We ran r²SCAN+rVV10 on the reaction SiH3Cl(g) → SiH3* + Cl* (dissociative adsorption; SiH3 goes to the C atom and Cl to the Si atom) at two bonded surface atoms (bare Si and bare C) on otherwise H-covered 4H-SiC(11-20) (1.07 nm² cell) and found that its length of the new Si-C bond in the product is 1.93 Å and its length of the new Cl-Si bond in the product is 2.11 Å.
We ran r²SCAN+rVV10 on the etch step (*Si)2(*SiH)SiH + CF2(g) → (*Si)(*SiH)SiH-CF2-*Si (CF2 inserting into the Si-Si back bond) on Si(100) 2×1 with both atoms of every dimer bearing one H (in-plane supercell area: 1.18 nm2) and found that its length of the new Si-C bond in the product (shorter of two) is 1.90 Å and its length of the new Si-C bond in the product (longer of two) is 1.96 Å.